- unfunctionalized RuAl(110), ordered monolayer of the carboxylic acid C13H26O2 (R-COOH → RCOO* + ½ H2, R = dodecyl), packing density 3.19 molecules/nm², 2 per supercell: BEEF-vdW on rev-vdW-DF2 geometries (remark: this kind of calculation missed its lab check; r2SCAN+rVV10's magnetism here may be an artefact; such changes were mostly too negative) ΔWF upon coating -0.97 eV
- 4H-SiC (P63mc), Al on Si's site next to Al on Si's site, 4H polytype, charge -1, spin 1/2, on the hexagonal site of Si and the hexagonal site of Si, about Cs symmetry, nucleus: Si with 4 C at 1.87 to 1.90 Å, 4.77 Å from the atom with the most spin, mean of 2 alike: r2SCAN on HSE06 geometries (remark: rough, as it's sensitive to the k-mesh; the isotropic part lacks core polarization) ²⁹Si a_iso 12.9 MHz, axial component b of the ²⁹Si hyperfine tensor (A∥ = a + 2b) -2.72 MHz
- cubic yttrium(III) oxide (Ia-3, cubic), Ti-for-Y substitution (TiY), on Y bonded to 6 O at 2.28 Å on average, magnetization 1 μB per cell at charge 0 and 2 μB per cell at charge -1: DD-r2SCAN mass-weighted atomic displacement between the relaxed 0 and -1 charge states 1.77 amu^½ Å, maximum displacement of any atom between the q = 0 and q = -1 geometries 0.16 Å
- amorphous mixed oxide of indium, gallium and zinc in the atomic proportions 1:4:1, O atom (bonded to 1 In, 1 Ga and 1 Zn; 2.76 Å from the defect) at interstitial H (charge +1; as a hydroxyl; nearest metals Ga at 2.4 Å, Ga at 2.4 Å, Ga at 2.8 Å, Zn at 3.0 Å and Ga at 3.1 Å): HSE06 on r2SCAN geometries (remark: such values missed their lab check; a learned potential made the glass) ¹⁷O quadrupolar coupling constant C_Q 4.41 MHz
- single phosphorus atom on a pristine suspended single-layer 1H-WSe2 membrane: rev-vdW-DF2 on r2SCAN+rVV10 geometries (remark: r2SCAN+rVV10 missed the one such barrier measured; bonds of the sheet break open; a trap on the path costs more to leave; the atom probably desorbs more easily than it passes; partly strain, at r2SCAN+rVV10's lattice constant) penetration barrier through the sheet from the landing site 1.93 eV
- missing nitrogen atom with 2 added hydrogen atoms near the interface of Si3N4 with the polar faces of Al0.25Ga0.75N, Al0.25Ga0.75N side of interface 1 with Si3N4 (Al0.25Ga0.75N(0001), metal polarity), distance 1.4 Å: HSE06 (remark: one site in one model; the passivant doesn't stay bonded at the defect; its depth differs with its charge; not checked against measurements) binding energy (positive if bound) relative to 2 separate atoms of interstitial H 5.8 Å into the Al0.25Ga0.75N (Fermi level at the VBM of Al0.25Ga0.75N) -0.76 eV, binding energy (positive if bound) relative to 2 separate atoms of interstitial H 5.8 Å into the Al0.25Ga0.75N (Fermi level at mid-gap of Al0.25Ga0.75N) 0.53 eV
- surface reaction SiH(ads) → H(ads) + Si(ads) on Ir(100): optB88-vdW//rev-vdW-DF2 (remark: the same calculation in rev-vdW-DF2 missed its lab check) transition-state energy relative to the adsorbed reactant 0.82 eV
- Si3H8* scission to SiH3SiHSiH3* + H* on Si-terminated RhSi (011) (MnP structure type, axis convention b < a < c) precovered by 8.8 Cl nm⁻², simulation cell of 1.58 nm² in the surface plane: rev-vdW-DF2 (remark: not checked against measurements; an adsorbed state may be short-lived) reaction energy for separately adsorbed reactants and products -1.44 eV
- SiO2 on the polar faces of Al0.25Ga0.75N, added Si atom (bonded to 3 N at 1.89 to 1.95 Å; 0.5 Å into the Al0.25Ga0.75N from the interface at the metal face (0001) of Al0.25Ga0.75N) at a Ga dangling bond (backed by three N) with Si in place of the Ga (charge 0; 0.5 Å into the Al0.25Ga0.75N from the interface at the metal face (0001) of Al0.25Ga0.75N) in a stack: PBEsol ΔSCF on HSE06 geometries (remark: atoms' shifts narrowly missed their lab check; one small model of the interface; the frozen core made Si's shifts 12% too large in test molecules; includes this model's interface dipole) silicon 2p binding energy minus its average over the interior of the amorphous SiO2 lacking the defect -2.27 eV, initial-state component of the Si 2p binding-energy shift, referenced to the average peak position inside the pristine a-SiO2 -0.78 eV, final-state contribution to the Si 2p core-level shift relative to the mean line inside defect-free amorphous SiO2 -1.49 eV
- amorphous InGaZnO4 with a surface OH density of 6.9 nm⁻², Sn atom (in C3H10NOSn; bonded to O, C and N, and to 2 O of the surface) of the adsorbed product of the step O-SnMe(NMe2)2* + H2O → O-SnMe(NMe2)(OH)* + HNMe2 (earlier: SnMe(NMe2)3 binds at O-H and loses NMe2 as HNMe2), surface concentration Γ = 0.86 nm⁻²: PBEsol ΔSCF on r2SCAN+rVV10 geometries (remark: its lab check passed, but had no case like this; one small patch, and a learned potential made the glass; the surface is metastable, as it has a lower form; its calibration, in a metal, may not carry over; the product may have lower forms) Sn 3d5/2 core-level binding energy (CLBE, from the surface's pre-adsorption vacuum level, aligned to one measured peak) 491.38 eV
- zinc-blende ZnSe (F-43m), Mo on Zn's site: r²SCAN (remark: this charge state isn't settled) nearest-neighbour distance d_NN of Mo (neighbour: Se), charge +2 2.46 Å, displacement of Mo from the lattice site in charge state +2 0.07 Å, nearest-neighbour distance d_NN of Mo (neighbour: Se), charge +1 2.50 Å, displacement of Mo from the lattice site in charge state +1 0.11 Å
- amorphous phase of La2Si2O7, reaction La-O + HCl → La-Cl + H-O of one molecule with one La-O bond, single reaction site chosen for low E_product, 2.16 Å bond, first shell of attacked La: 6 O, of leaving O: 3 La, θ at O = 127° and 138° relative to the bond: r2SCAN+rVV10 (remark: this method missed its lab check on reaction energies; a learned potential made the glass; other bonds change too; the search is unsure in glasses with a metal; the molecule falls apart with no barrier; the attacked bond doesn't fully break) reaction energy ΔE referenced to the isolated molecule and the bare glass, negative if favorable -1.95 eV